Calculated properties

Calculations on the loss of one H atom from adsorbed CH3CH2I to the Ru(0001) surface, leaving CH2CH2I* and H*, at a C2H5 precoverage of 4.9 per nm² (in-plane cell area 1.02 nm²) with harmonic transition-state theory on rev-vdW-DF2 (remark: this method missed its lab check on clean surfaces' barriers; an adsorbed state may be short-lived; the layer has a lower arrangement that the search missed; the barrier may be too high, as the path starts above the reactants' lowest state; the search may have missed a lower arrangement of the layer) yield a log10 kb (s⁻¹ per site, unit coverages) at 300 °C of 7.7.
With harmonic transition-state theory on optB88-vdW//rev-vdW-DF2, we obtain for the reaction WBr* → W* + Br* on Si-terminated tetragonal WSi2(112) precovered with 14.5 Si per nm² (in-plane cell area 1.24 nm²) (remark: the same calculation in rev-vdW-DF2 missed its lab check on clean surfaces' barriers; an adsorbed state may be short-lived; the barrier may be too high, as the path starts above the reactants' lowest state; the search may have missed a lower arrangement of the layer) a log10 kb (s⁻¹ per site, unit coverages) at 300 °C of 5.5.